Task: estimate the r²SCAN result for S substituting for Cu at the Σ5 (210)[001] symmetric tilt grain boundary in fcc Cu (one S atom per 0.14 nm² of boundary, pulled along its normal at 0 K with the lateral lattice held, 30-site bicrystal 3.6 Å across at its narrowest with boundaries 12 Å apart, strain counted from the clean bicrystal's length).
Answer: distance between the Cu-S neighbours that the load stretches most (at 0% strain) 2.47 Å and largest void radius at 0% strain (measured to the nearest nucleus) 2.0 Å